{"compound": "tetragonal VNi", "space_group": "P4/mmm", "system": "-1% uniaxial strain along [001]", "method": "PBEsol", "density of states within about 0.2 eV of the Fermi level [states/eV per atom]": 0.952, "mean Fermi velocity [10⁵ m/s]": 3.661, "energy relative to the unstrained cell [meV/atom]": 1.140, "uniaxial stress, positive in tension [GPa]": -2.710}
{"compound": "monoclinic C8H18N2O4", "space_group": "C2/m", "method": "PET-OMat-S+D3(BJ) (machine-learned potential)", "remark": "without LO-TO splitting", "highest zone-center phonon frequency [cm-1]": 3076}
{"compound": "trigonal Mo10Si6C", "space_group": "P-31m", "system": "on the lattice of Nb10Si6C", "method": "PBEsol", "density of states within about 0.4 eV of the Fermi level [states/eV per atom]": 0.893}
{"compound": "orthorhombic MgIrRuMnC", "space_group": "Pmmm", "method": "HSE06", "remark": "not the ground state", "calculated band gap [eV]": 0.0}